Calculated properties

cyclo-CCCH2CHCCCHCH adsorbed on the Al/Ir-terminated IrAl(110) surface by rev-vdW-DF2 (remark: this method missed its lab check) -> E_form using CH4 gas and H2 gas as references 9.43 eV
F on O's site in amorphous InGaZnO4 of low density (5.53 g/cm³), at an O site originally bonded to Zn at 2.07 Å, In at 2.09 Å, In at 2.15 Å, Zn at 2.17 Å, Fermi level at the conduction band minimum, against ½F2 and ½O2 by r2SCAN meta-GGA (remark: a learned potential made the glass; not checked against measurements; one site in one model; in a larger cell the conduction band may take its electrons; includes a lasting rearrangement of the glass) -> formation energy in charge state -1 0.37 eV
incoming H atom adsorbed on Ru(0001) with 3.9 N per nm² already on the surface, slab area 1.02 × 10⁻¹⁴ cm² per cell by RPBE//rev-vdW-DF2 (remark: the same calculation in rev-vdW-DF2 missed its lab check on clean surfaces; the search may have missed a lower arrangement of the layer) -> reaction energy of formation from gaseous H2 -0.32 eV, coverage-induced change in adsorption energy from the clean surface (positive if weaker) 0.15 eV
PH2 on Al-terminated RuAl(100) by rev-vdW-DF2 (remark: this method missed its lab check) -> E_form using PH3 gas and H2 gas as references -1.02 eV
OH on Mo(321) by r²SCAN+rVV10//rev-vdW-DF2 (remark: the same calculation in rev-vdW-DF2 missed its lab check) -> E_form using H2O gas and H2 gas as references -1.99 eV
TaH2(NH3)Cp2 adsorbed on N-terminated ε-TaN(10-11) by optB88-vdW//rev-vdW-DF2 (remark: the same calculation in rev-vdW-DF2 missed its lab check) -> ΔE_form (ref. Ta(s), CH4(g), NH3(g), H2(g)) 6.62 eV
CH3C(CH)O on Al/Co-terminated CoAl(110) by RPBE//rev-vdW-DF2 (remark: the same calculation in rev-vdW-DF2 missed its lab check) -> formation energy relative to CH4(g), H2O(g) and H2(g) 3.52 eV
SiH2OCH(CH3)2 surface species on C54-TiSi2(131) with Si and Ti in the outermost layer (axis lengths a < b < c) by RPBE//rev-vdW-DF2 (remark: the same calculation in rev-vdW-DF2 missed its lab check) -> ΔE_f [CH4(g)/H2O(g)/SiH4(g)/H2(g) reference] 0.94 eV
Co(PF3)3 on Si-terminated CoSi2(111) by rev-vdW-DF2 (remark: this method missed its lab check) -> ΔE_form (ref. Co(s), HF(g), PH3(g), H2(g)) -6.87 eV
F at an interstitial site in amorphous Ga-Zn oxide (Ga:Zn = 1:1 at. ratio), site where it relaxes to a fluoride ion in the -1 charge state, F coordinated to Ga (1.87 Å) and Zn (2.15 Å), Fermi level at the CBM, relative to ½F2 by HSE06 (relaxed in HSE06) (remark: a learned potential made the glass; not checked against measurements; one site in one model) -> formation energy in charge state -1 -4.04 eV
Ni(CH3N(CH3)CH2CHN(CH3)CH3) adsorbed on Ni/Si-terminated NiSi(010) (axes b < a < c) by RPBE//rev-vdW-DF2 (remark: the same calculation in rev-vdW-DF2 missed its lab check) -> ΔE_form (ref. Ni(s), CH4(g), NH3(g), H2(g)) 6.83 eV
O at an interstitial site in amorphous In-Zn oxide (In:Zn = 1:2 at. ratio), site average, E_F at the conduction-band edge, referenced to ½O2 by HSE06 hybrid DFT (remark: a learned potential made the glass; not checked against measurements, and a related check on crystals missed) -> formation energy in charge state 0 0.76 eV, formation energy in charge state -2 -0.55 eV
cyclo-CH2CH2CHCHCH adsorbed on the Al/Sc-terminated Al3Sc(111) surface by rev-vdW-DF2 (remark: this method missed its lab check) -> E_form using CH4 gas and H2 gas as references 4.55 eV
Cl on O's site in amorphous In-Ga-Zn oxide (In:Ga:Zn = 1:2:1), mean over sites, Fermi level at the conduction band minimum, against ½Cl2 and ½O2 by DD-PBE0 (remark: a learned potential made the glass; not checked against measurements; some of its traps are shallow in r2SCAN, and may ionise in a larger cell) -> formation energy in charge state -1 2.54 eV
O at an interstitial site in amorphous In-Zn oxide (In:Zn = 1:3 at. ratio), at a site where it rests at charge 0 as a peroxide ion, with O bonded to Zn at 2.07 Å, In at 2.28 Å, In at 2.41 Å, and O bonded to Zn at 2.05 Å, Zn at 2.10 Å, In at 2.22 Å, Fermi level at the conduction band minimum, against ½O2 by HSE06 (relaxed in HSE06) (remark: a learned potential made the glass; not checked against measurements, and a related check on crystals missed; one site in one model) -> formation energy in charge state -1 0.20 eV, formation energy in charge state -2 -0.60 eV
CH2NC adsorbed on Co(0001) by RPBE//rev-vdW-DF2 (remark: the same calculation in rev-vdW-DF2 missed its lab check) -> formation energy relative to CH4(g), NH3(g) and H2(g) 4.25 eV
V_O near an interface of ZrO2/SiO2/Si(001), 2.2 Å into the amorphous SiO2 from interface 1, the upper (001) face of Si against SiO2, at a site bonded to 2 Si, Fermi level at the VBM of Si, against O2 molecules by r2SCAN meta-GGA (remark: one site in one model; not converged with the cell's size; not checked against measurements) -> defect formation energy in charge state +2 7.86 eV, defect formation energy in charge state +1 6.73 eV
CHC(O)O on Rh(111) by optB88-vdW//rev-vdW-DF2 (remark: the same calculation in rev-vdW-DF2 missed its lab check) -> formation energy relative to CH4(g), H2O(g) and H2(g) 3.00 eV
interstitial Cl in amorphous In-Ga-Zn oxide (In:Ga:Zn = 1:3:6), at a site where it rests at charge -1 as a chloride ion, with Cl bonded to Zn at 2.53 Å, Ga at 2.58 Å, Zn at 2.71 Å, Zn at 2.77 Å, In at 2.84 Å, Fermi level at the conduction band minimum, against ½Cl2 by HSE06 (relaxed in HSE06) (remark: a learned potential made the glass; not checked against measurements; one site in one model) -> formation energy in charge state -1 -0.83 eV
SiH2N(C(CH3)(NCH3))(CH3) adsorbed on Sc/Si-terminated ScSi(010) (axes c < a < b) by optB88-vdW//rev-vdW-DF2 (remark: the same calculation in rev-vdW-DF2 missed its lab check; the program warned about an electronic state) -> ΔE_f [CH4(g)/NH3(g)/SiH4(g)/H2(g) reference] 1.93 eV
CH3CH(CH3)NC(CH3)NC(CH)CH3 on Co/Si-terminated CoSi(100) by rev-vdW-DF2 (remark: this method missed its lab check) -> formation energy relative to CH4(g), NH3(g) and H2(g) 6.35 eV
nitrogen vacancy near the Si4O5N2/Si(001) interface, in a-Si4O5N2 0.1 Å from interface 2, at a site bound to 3 Si, Fermi energy at the Si valence-band edge, against the isolated N2 molecule by HSE06 hybrid DFT (remark: one site in one model; the defect moves or rebonds away from this site; not checked against measurements) -> defect formation energy in charge state +1 2.15 eV, defect formation energy in charge state 0 3.20 eV
cyclo[CH2CH2CH2CHCH2CH2CHCH] surface species on iridium (211) by optB88-vdW//rev-vdW-DF2 (remark: the same calculation in rev-vdW-DF2 missed its lab check) -> E_form using CH4 gas and H2 gas as references 4.94 eV
interstitial O in amorphous In-Zn oxide (In:Zn = 5:1), at a site where it rests at charge 0 as a peroxide ion, with O bonded to In at 2.11 Å, In at 2.17 Å, and O bonded to In at 2.12 Å, In at 2.16 Å, Fermi level at the conduction band minimum, against ½O2 by HISS (remark: a learned potential made the glass; not checked against measurements, and a related check on crystals missed; one site in one model; includes a lasting rearrangement of the glass) -> formation energy in charge state -2 -1.34 eV
CuCp adsorbed on Al-terminated θ-CuAl2(001) by rev-vdW-DF2 (remark: this method missed its lab check) -> E_form (ref. Cu(s), CH4(g), H2(g)) 5.32 eV
F_O in amorphous In-Zn oxide (In:Zn = 1:1), former O site (originally Zn/Zn/In/Zn neighbors at 1.93/1.95/2.05/2.18 Å), E_F at CB edge, vs. 1/2 F2 and 1/2 O2 by HISS (remark: a learned potential made the glass; not checked against measurements; one site in one model) -> formation energy in charge state +1 -0.94 eV
Ti(N(CH3)2)2 adsorbed on Al-terminated γ-TiAl(110) by rev-vdW-DF2 (remark: this method missed its lab check) -> ΔE_form (ref. Ti(s), CH4(g), NH3(g), H2(g)) 1.10 eV
acac adsorbed on Ni(111), acac: acetylacetonate by optB88-vdW//rev-vdW-DF2 (remark: the same calculation in rev-vdW-DF2 missed its lab check) -> formation energy relative to CH4(g), H2O(g) and H2(g) 4.12 eV
interstitial H near the interfaces of SiO2 on 4H-SiC(0001) and (000-1), 1.5 Å into the amorphous SiO2 from interface 2, the C face, (000-1), of 4H-SiC against SiO2, bonded to 2 O at charge +1, bonded to 1 O at charge -1, Fermi level at the VBM of 4H-SiC, against H2 molecules by HISS (remark: one site in one model; includes a wider rearrangement of the stack; the H stays a proton, with its electrons on the stack's own atoms; not converged with the cell's size; its depth differs with its charge; not checked against measurements) -> defect formation energy in charge state -1 2.90 eV
C2H5 adsorbed on Al/Ni-terminated NiAl(110) by RPBE//rev-vdW-DF2 (remark: the same calculation in rev-vdW-DF2 missed its lab check) -> E_form using CH4 gas and H2 gas as references 2.09 eV
Cl on O's site in amorphous In-Ga-Zn oxide (In:Ga:Zn = 1:3:2), mean over sites, Fermi level at the conduction band minimum, against ½Cl2 and ½O2 by HISS (remark: a learned potential made the glass; not checked against measurements; some of its traps are shallow in r2SCAN, and may ionise in a larger cell) -> formation energy in charge state -1 2.88 eV
one N atom replacing one O atom in amorphous In-Ga-Zn oxide (In:Ga:Zn atomic ratio 5:1:3), host O site with Ga/Zn/In/In neighbours originally at 1.92/2.14/2.26/2.28 Å, E_F at CB minimum, w.r.t. ½N2 and ½O2 by HSE06 hybrid DFT (remark: a learned potential made the glass; not checked against measurements, and a related check on crystals missed; a single hole may be bound too weakly; one site in one model) -> formation energy in charge state 0 4.86 eV